First-principles data

1. (NH4)2MoO4 [#12]: r²SCAN+rVV10 number of electrons in occupied 2p states per O atom 4.8, centroid of the occupied O 2p PDOS (E_VBM = 0) -1.34 eV
2. CaCo5Si3 [#63]: DFT-r2SCAN minimum Co–Si interatomic distance 2.19 Å, smallest cobalt–cobalt separation d_min 2.34 Å, minimum Ca–Si interatomic distance 3.00 Å
3. FeGeSe [#14]: DFT-r2SCAN minimum Fe–Ge interatomic distance 2.34 Å, minimum Fe–Se interatomic distance 2.34 Å
4. TiWRh6 [#123]: DFT-r2SCAN formation energy per atom -0.50 eV/atom
5. CsSbO2 [#15]: DFT-r2SCAN principal component of the electric field gradient at the cesium site -7.78 ×10²¹ V/m², asymmetry parameter of the electric field gradient at Cs 0.64, absolute value of eQV_zz/h at the cesium nucleus 0.645 MHz, highest Cs NQR frequency 0.132 MHz, principal component of the electric field gradient at the antimony site -37.6 ×10²¹ V/m², asymmetry parameter of the electric field gradient at Sb 0.57
6. Na2CeCdO4 [#10]: r²SCAN with spin–orbit coupling spin splitting of the valence band 0.00 meV, spin-splitting parameter α of the valence band 0.00 eV Å, spin-splitting energy ΔE (CB) 0.00 meV, spin-splitting parameter α of the conduction band 0.00 eV Å
7. Sr10(AsO4)6S [#147]: r²SCAN shifted to the HSE06 gap refractive index extrapolated to infinite wavelength 1.75, ε_inf 3.06, refractive index at a wavelength of 589 nm 1.77, Δn (long-wavelength limit) 0.000, birefringence value (Δn) at λ = 589 nm 0.001, Abbe number V_d 45
8. Zn2(TeO3)Br2 [#56]: r²SCAN+rVV10 m_h* along b 4.0 m₀, a-axis hole effective mass 8.8 m₀, effective mass of holes in the c direction 20 m₀